| Crystal | Symmetry | Theory | Result |
|---|---|---|---|
| Nb₄GeC₂Sb | P-6m2 | r²SCAN | per-atom electron population of the occupied C(2p) states 3.2; DOS-weighted average of E − EF over occupied C 2p states -4.62 eV; per-atom electron population of the occupied Sb(5s) states 1.5; DOS-weighted average of E − EF over occupied Sb 5s states -10.35 eV; per-atom electron population of the occupied Sb(5p) states 3.4; DOS-weighted average of E − EF over occupied Sb 5p states -4.07 eV |
| BaCaLaBiO₆ | P4₂/nnm | r²SCAN | per-atom electron population of the occupied Ba(5p) states 5.9; centroid of the occupied Ba 5p PDOS (E_VBM = 0) -10.53 eV; per-atom electron population of the occupied La(5d) states 1.1; centroid of the occupied La 5d PDOS (E_VBM = 0) -1.88 eV; per-atom electron population of the occupied La(4f) states 0.2; centroid of the occupied La 4f PDOS (E_VBM = 0) -0.85 eV |